Computed values

compound	space group	method	remark	compression modulus [GPa]
trigonal Au6GeBi2	No. 164	GGA-PBEsol	-	119
monoclinic Pd9Co3V8	No. 8	PET-OMat-S (machine-learned potential)	-	157
rhombohedral In5Al3Pt6Si	No. 146	GGA-PBEsol	-	138
orthorhombic Al4Ni2TaTi	No. 25	MACE-MPA-0 (machine-learned potential)	-	148
orthorhombic Mo2SSe3	No. 31	rVV10	-	51
Ta4Al5	I4/mmm	SevenNet-l3i5 (machine-learned potential)	-	152
trigonal TiWC2	No. 157	GGA-PBEsol	-	254
orthorhombic MoTaSe3Te	No. 25	rVV10	-	43
monoclinic AlSe (aluminum monoselenide)	No. 8	vdW-DF2	-	26
tetragonal Sn2InCu	No. 123	PET-OMat-S (machine-learned potential)	-	46
tetragonal Fe2TiZr	No. 123	EAM (force field)	-	140
orthorhombic Al10CuCoW4	No. 47	GGA-PBEsol	-	166
monoclinic GaIn5Sb6	No. 5	MACE-MPA-0 (machine-learned potential)	-	42
trigonal Rh9TaPu2	No. 164	PET-OMat-S (machine-learned potential)	-	231
cubic Pt12CrV3	No. 229	r²SCAN	-	249
MnPb2	I4/mcm	MACE-MPA-0 (machine-learned potential)	not the ground state	44